r²SCAN run on low quartz (silica), Li at the Si position, 16.7% Li substitution finished: net magnetic moment of the simulation cell (spin only) = 3 μ_B, maximum atom-resolved spin moment = 0.653 μ_B
r²SCAN run on In3SeF7, O substituting for F (site 1 of 3) in a sheet, 1 in 21 finished: net magnetic moment of the simulation cell (spin only) = 1 μ_B, maximum atom-resolved spin moment = 0.195 μ_B
r²SCAN+D3(BJ) run on beta-Sr2SiO4 in P21/c, Ag substituting for Si, 1 in 4 finished: net magnetic moment of the simulation cell (spin only) = 3 μ_B, maximum atom-resolved spin moment = 0.615 μ_B
r²SCAN run on Mg4SeTe3 in R3m, Bi substituting for Se, 1 in 4 finished: net magnetic moment of the simulation cell (spin only) = 1 μ_B, maximum atom-resolved spin moment = 0.313 μ_B
r²SCAN+rVV10 run on rhombohedral CoGaB₂O₆ in R-3, neutral B vacancy, supercell size: 40 atoms finished: net magnetic moment of the simulation cell (spin only) = 7 μ_B, maximum atom-resolved spin moment = 2.972 μ_B
GGA-PBEsol run on orthorhombic B₅P₂As₂Sb in Imm2, Hg at the B position (next to 2 As and 2 Sb), sublattice concentration 1/25 (remark: doubtful: the moment doesn't fit the electron count, so bands are partly filled on this k-mesh) finished: net magnetic moment of the simulation cell (spin only) = 0.546 μ_B, maximum atom-resolved spin moment = 0.038 μ_B
GGA-PBEsol run on CuAu-type copper indium sulfide, Ge at the In position, sublattice concentration 1/8 (remark: doubtful) finished: net magnetic moment of the simulation cell (spin only) = 0.077 μ_B, maximum atom-resolved spin moment = 0.010 μ_B
r²SCAN+rVV10 run on rhombohedral Mn₂Cr₃AlSe₈ in R-3m, I at the Se position (next to 3 Cr and 1 Mn), sublattice concentration 1/16 finished: net magnetic moment of the simulation cell (spin only) = 38.93 μ_B, maximum atom-resolved spin moment = 4.391 μ_B